DFT results

amorphous InGaZnO₄ generated with a cooling rate of 270 K/ps, O atom (of a hydroxyl; neighbours Zn at 2.04 Å (which has 6 O), Zn at 2.06 Å (4 O), In at 2.24 Å (6 O); H at 0.975 Å; 0.98 Å from the defect) at interstitial H (charge +1; as a hydroxyl; nearest metals Zn at 2.4 Å, Zn at 2.5 Å, Ga at 2.6 Å, In at 2.8 Å and Zn at 2.8 Å), broadened by 1 eV, energy scale aligned to the experimental peak of ZnO | r²SCAN with a full core hole (remark: not checked against measurements; a learned potential made the glass; includes a lasting rearrangement of the glass) | height of the only peak in the O K-edge absorption cross-section: 1.55 Mb
gaseous MnCp(CNMe), name: (cyclopentadienyl)(methyl isocyanide)manganese | ωB97M-V//ωB97X-D3(BJ) (remark: not checked against measurements; spin-contaminated) | adiabatic electron affinity Eea: 0.41 eV